Calculated properties

HfFeZn4 (F-43m) by HSEsol (remark: doubtful: a missing or small moment may come from starting with too little spin, or none) → computed widest gap near the Fermi level 0.337 eV, computed gap between filled and empty levels 0.337 eV
rhombohedral CaAl$_2$B$_2$O$_7$ (R32, rhombohedral), Sn-for-Al substitution, 1 in 8 by DFT-r2SCAN → computed widest gap near the Fermi level 2.368 eV, computed gap between filled and empty levels 1.273 eV
Mg3Zn4S2Se5 (R3m), neutral S interstitial, 42-atom cell by DFT-HSE06 → computed widest gap near the Fermi level 2.672 eV, computed gap between filled and empty levels 2.672 eV
zinkosite (zinc(II) sulfate), As-for-O substitution (site 2 of 3), 6.25% As by DFT-PBEsol → computed widest gap near the Fermi level 1.660 eV, computed gap between filled and empty levels 0.786 eV
Na2TlNbO4 (I-42m), neutral O vacancy, 32-atom cell by DFT-PBEsol → computed widest gap near the Fermi level 1.565 eV, computed gap between filled and empty levels 1.375 eV
tetragonal magnesium selenate (I$\bar{4}$, tetragonal), As-for-O substitution, 1 in 16 by HISS → computed widest gap near the Fermi level 2.600 eV, computed gap between filled and empty levels 2.600 eV, net spin moment of the cell 1 μB, largest spin moment on one atom 0.467 μB
Al32P20SiAs11 (Cm) by DFT-HSE06 → computed widest gap near the Fermi level 2.135 eV, computed gap between filled and empty levels 0.000 eV
scheelite-type YVO4 (I41/a) by DFT-HSE06 → computed widest gap near the Fermi level 4.534 eV, computed gap between filled and empty levels 4.534 eV; vs measured: YVO4 (I41/amd): band gap = 3.7 eV (host lattice of activated phosphor)